Computed values

Mg6S4TeSe [P3]; PBE0@PBE; computed smallest direct gap: 4.333 eV
aluminum tantalate [Cmmm], biaxially strained by +1% in the (100) plane; DFT-PBE; computed smallest direct gap: 1.920 eV
GeF4, sheet; DFT-PBE; computed smallest direct gap: 4.444 eV
SnSiO4 [P21], on the lattice of GeSiO4; optB86b-vdW; computed smallest direct gap: 2.520 eV
SnCdO2 [P4mm], P = 1.5 GPa; HSE06@PBE; computed smallest direct gap: 1.568 eV
tungsten trisulfide [P4/ncc]; HSE06@PBE; computed smallest direct gap: 1.465 eV
cubic BTO [Pm-3m]; DFT-r2SCAN; computed smallest direct gap: 2.281 eV [experimental value: band gap = 3.41 eV (thermal gap from high-temperature equilibrium conductivity (above 600 C), conductivity minimum vs PO2)]
K6Si2O7 [P21/c], P = 16 GPa; PBE+D3; computed smallest direct gap: 4.955 eV
Cd2V2O7 [C2/m]; DFT-HSE06; computed smallest direct gap: 4.189 eV
ordered SnS0.6Se1.4 [P3m1], biaxially strained by +3% in the (0001) plane; HSE06@PBE; computed smallest direct gap: 1.239 eV
BiSbTe3, freestanding sheet, both in-plane lattice constants changed by -1%; DFT-PBEsol; computed smallest direct gap: 1.034 eV
InScO3 [I4/mcm]; revPBE; computed smallest direct gap: 1.542 eV
ScGaS3 [P3m1]; HSEsol; computed smallest direct gap: 2.270 eV
ordered W0.5Mo0.5S0.5Se1.5 [P3m1], +1% axial strain in the [11-20] direction; B3LYP; computed smallest direct gap: 1.825 eV
MgCaAsBr [Pmm2]; DFT-HSE06; computed smallest direct gap: 2.009 eV
cubic perovskite rubidium zinc fluoride [Pm-3m]; DFT-HSE06; computed smallest direct gap: 7.703 eV